First-principles data

When an O atom (bonded to 4 Hf at 2.15 to 2.33 Å; 2.2 Å into the amorphous HfO2 from the interface) in a stack of non-crystalline HfO₂ layer over a non-crystalline SiO₂ underlayer is calculated with r2SCAN ΔSCF on HSE06 geometries (remark: atoms' shifts narrowly missed their lab check; one small model of the interface), the core-level O 1s binding-energy shift (relative to the mean line inside the amorphous HfO2) is 0.00 eV. When BMe3 adsorbed on bare RuAl(110) (coverage 1.00 per nm², intact) is calculated with r2SCAN+rVV10 (remark: this method missed its lab check), the adsorption energy (negative if bound) is -1.23 eV. We ran PW6B95-D3(BJ)//ωB97X-D3(BJ) on the gas-phase ligand exchange Mo(CH2CHCH2)Cp(CO)2 + AlH3 → MoHCp(CO)2 + AlH2(CH2CHCH2) (remark: not checked against measurements; one step's saddle wasn't found in DFT) and found that its transition-state enthalpy at 298 K (relative to the separated reactants, singlet path, step 1 of 2) is 46.9 kJ/mol. We ran DFT (LDA) on the Ruddlesden-Popper form of Sr₃Zr₂O₇ (at zero stress) (remark: not checked against measurements) and found that its energy relative to 2 perovskite SrZrO3 + 1 rock-salt SrO is 122.7 meV per formula unit. When the 96 O atoms in amorphous indium gallium zinc oxide with an atomic ratio of In:Ga:Zn = 4:2:3 (no defects, quench #3) is calculated with r2SCAN with semicore states (remark: such values missed their lab check; a learned potential made the glass), the mean size of the quadrupole coupling C_Q of ¹⁷O (over all) is 3.49 MHz, the mean size of the quadrupole coupling C_Q of ¹⁷O (over the 46 bonded to 3 metals) is 4.70 MHz and the mean size of the quadrupole coupling C_Q of ¹⁷O (over the 50 bonded to 4 metals) is 2.37 MHz. When a neutral He atom interacting with a neutral Pd atom in vacuum (Φ = V/VC, with VC the bare-nucleus Coulomb repulsion, lowest electronic state found) is calculated with scalar-relativistic r2SCAN (remark: not checked against measurements), the screening function (0.3 Å apart) is 0.184, the screening function (0.35 Å apart) is 0.149, the screening function (0.4 Å apart) is 0.119, the screening function (0.45 Å apart) is 0.0957, the screening function (0.5 Å apart) is 0.0771 and the screening function (0.6 Å apart) is 0.0509. We ran PBEsol on r2SCAN+rVV10 geometries on rocksalt MgO with 4 Mg replaced by Be in a supercell of 16 formula units (+1% equibiaxial strain in the (001) film plane, single quasirandom cell in space group P1, a ≤ b in the pseudocubic frame) (remark: not checked against measurements) and found that its mean Born effective charge of O along a is -1.95 e, its mean Born effective charge of O along b is -1.95 e and its mean Born effective charge of O along c is -1.94 e. We ran DFT-r2SCAN on Cl at the coincidence interface of Ru(0001) with Al-terminated α-Al2O3(0001) (one solute atom per 0.76 nm², matched at 3:1 surface cells, rotated by 30°, Al2O3 strained by -1.6% and -1.6%) (remark: not checked against measurements; an idealized interface, with no sites tried inside the Al2O3; the cell's two interfaces act on each other across the thin layer; a lower structure may exist) and found that its free-surface segregation energy from a substitutional site in bulk Ru (negative if bound) (solute on the Ru fracture surface) is -6.39 eV. When polar orthorhombic (Pca21) Hf0.5Zr0.5O2 with La on 3.12% of the cation sites, Al on 3.12% of the cation sites and compensating vacancies on 1.56% of the O sites (stress-free, one quasi-random Hf15Zr15LaAlO63 cell) is calculated with DFT (LDA), the mean static permittivity (at fixed strain) is 23.1, the static permittivity along the long axis a (at fixed strain) is 20.8, the static permittivity along b (at fixed strain) is 24.2 and the static permittivity along the polar axis c (at fixed strain) is 24.3. When dicarbonyl(cyclopentadienyl)(ethyl)ruthenium adsorbed on a full inhibitor layer of bis(dimethylamino)dimethylsilane (bound by SiMe2(NMe2)2 → SiC6H17N2* + ½ H2; 1.9 per nm²), less one molecule per cell, on bare ruthenium(0001) (supercell area of 1.57 nm²) is calculated with transition-state theory on optB88-vdW//r2SCAN+rVV10 (remark: not checked against measurements; with estimated vibrations), the Arrhenius activation energy of molecular desorption (250 °C) is 2.11 eV, the log10 of the rate constant of molecular desorption in s⁻¹ (150 °C) is -5.3, the log10 of the rate constant of molecular desorption in s⁻¹ (250 °C) is -0.4 and the log10 of the rate constant of molecular desorption in s⁻¹ (350 °C) is 2.8. We ran DFT-HSE06 on a B substitutional on In (B_In) in InP (lowest-energy structure taken separately for each charge) and found that its relaxation volume (charge 0) is -38.0 Å³, its slope of the formation energy with tensile biaxial strain in the (001) plane (charge 0) is 153 meV/% and its slope of the formation energy with tensile strain under uniaxial stress along [110] (charge 0) is 76 meV/%. When the gas-phase ion-pair formation e⁻ + 4-FC6H4NH2 → C6H6N⁺ (SMILES Nc1cc[c]cc1) + F⁻ + e⁻ (parent molecule: 4-fluoroaniline) is calculated with r2SCAN-D4//ωB97X-D3(BJ) (remark: not checked against measurements), the thermochemical threshold energy at 0 K is 9.49 eV. When a Mg substitutional on Si (Mg_Si) in 4H-SiC (P6₃mc) (Si_k site, net magnetic moment 3 μB when the charge is +1 and 2 μB when it is 0) is calculated with DD-r2SCAN, the transition level above valence band (+1/0) is 0.45 eV and the transition level below conduction band (+1/0) is 3.05 eV. We ran HSE06+D3(BJ)//r2SCAN+rVV10 on Al_4 cluster on 1L-MoS₂ (most stable cluster geometry obtained, surface reaction not included) (remark: the same calculation in r2SCAN+rVV10 missed its lab check; the program warned about an electronic state) and found that its binding energy per atom against isolated adatoms (positive if bound) is 0.51 eV. When the reaction Sc* + 3 F* + 2 HBr(g) → Sc vacancy + ScFBr2(g) + 2 HF(g) at a top Sc atom (originally bonded to 5 F) on ScF3(100) at its fivefold site (1.62 nm² cell) is calculated with ωB97M-V//r2SCAN+rVV10 (remark: r2SCAN+rVV10 missed its lab check on which materials etch; the vacancy's form may be peculiar to r2SCAN+rVV10), the overall reaction energy per atom removed is 5.65 eV. When the reaction Zr(NMe2)* + 3 F* → Zr vacancy + ZrF3(NMe2)(g) at a top Zr atom (originally bonded to already come out onto the surface, 6.4 Å from its site, and has 6 F) on fluorinated (1̄11)-oriented slab of monoclinic ZrO₂ with 18.0 × 10¹⁴ fluorine atoms per cm² (on a reconstructed surface, cell area 1.33 nm²) is calculated with ωB97M-V//r2SCAN+rVV10 (remark: not checked against measurements; includes a rearrangement of the surface; the surface has many rebuilt forms, and lower ones may exist; the surface is metastable, as it has a lower form), the desorption energy of the etch product is 2.99 eV. When a short-circuited metal-insulator-metal stack (metal: Al(111), insulator: wurtzite Al₀.₆₇Sc₀.₃₃N(0001)) (6-cation-layer monodomain film, zigzag-chain ordering of the minority cation, abrupt interfaces, face-centered cubic aluminum strained to match) is calculated with RPBE on r2SCAN+rVV10 geometries (remark: the same calculation in r2SCAN+rVV10 missed its lab check; the film is so thin that its interfaces distort its middle; an electrode reconstructed; includes any change in the interface's bonding), the change in the electron barrier on polarization switching (pointing away from the electrode minus toward it) is -0.18 eV. We ran transition-state theory on ωB97M-V//r2SCAN+rVV10 on the reaction Ru(tmm)(CO)3 → Ru(tmm)(CO)2* + CO (Ru(tmm)(CO)3 = tricarbonyl(trimethylenemethane)ruthenium) on amorphous SiO₂ with 4.1 OH/nm² (1.45 nm² supercell, gas pressure 10 Pa) (remark: r2SCAN+rVV10 missed its lab check on sticking probabilities; one patch of a glass that a learned potential made; the adsorbed and transition states count from slightly different forms of the surface; the saddle may be that of another motion; the slab has a lower form; with estimated vibrations) and found that its log10 of the rate constant of the reaction from the adsorbed state in s⁻¹ (250 °C) is -4.0. When the (102) surface of VAl₃ (I4/mmm) (axes: 3.8 × 3.8 × 8.3 Å) is calculated with rev-vdW-DF2 (remark: not checked against measurements), the surface energy is 2.1 J/m². We ran DFT-HSE06 on an O vacancy in amorphous In-Ga-Zn oxide (In:Ga:Zn = 3:1:1) (mean over samples, Fermi level at the conduction band minimum, against ½O2) (remark: a learned potential made the glass; not checked against measurements) and found that its formation energy at the most stable site (charge +2) is 1.55 eV and its formation energy at the most stable site (charge 0) is 2.40 eV. When gas-phase dissociative attachment (e + GeH₃(NCO) → NCO⁻ + GeH₃) is calculated with PBE0-D3(BJ)//ωB97X-D3(BJ) (remark: not checked against measurements), the thermochemical threshold energy at 0 K is 0.70 eV. When BaRh₃Pb₆ (Cmcm) (r²SCAN meta-GGA geometry, axes labelled b, a, c from longest to shortest) is calculated with HSE06 + Boltzmann transport with a constant mean free path (remark: the same calculation in r2SCAN missed its lab check; the mean Hall coefficient's sign depends on the scattering that is assumed; so anisotropic that a polycrystal's value can lie far from the mean), the ordinary weak-field Hall coefficient at 295 K (negative if electron-like) (field along a) is 0.321 ×10⁻¹⁰ m³/C, the ordinary weak-field Hall coefficient at 295 K (negative if electron-like) (field along b) is 2.94 ×10⁻¹⁰ m³/C, the ordinary weak-field Hall coefficient at 295 K (negative if electron-like) (field along c) is 6.48 ×10⁻¹⁰ m³/C and the ordinary weak-field Hall coefficient at 295 K (negative if electron-like) (averaged over directions) is 3.25 ×10⁻¹⁰ m³/C. When an O atom (bonded to 1 Ga and 2 Zn; 2.84 Å from the defect) at interstitial H (charge -1; as H on metal; nearest metals Ga at 1.6 Å, Zn at 1.7 Å, Ga at 3.1 Å, Ga at 3.1 Å and Ga at 3.1 Å) in underdense amorphous InGaZnO₄ of density 5.53 g/cm³ is calculated with DFT-r2SCAN (remark: such values missed their lab check; a learned potential made the glass; usually not the lowest form at this charge), the quadrupole coupling C_Q of ¹⁷O is 4.69 MHz and the field-gradient asymmetry η is 0.34. We ran ωB97X-D3(BJ) on the gas-phase reaction Si(CH3)3(N(CH3)2) + SiH3OH → Si(CH3)3(OSiH3) + HN(CH3)2 (second reactant: a molecular model of a lone silanol, in its smallest model; surface modeled: silica) and found that its activation entropy at 298 K and 1 bar (from separated reactants, singlet path) is -183.1 J/(mol K) and its zero-point contribution to the activation enthalpy (from separated reactants, singlet path) is 10.2 kJ/mol.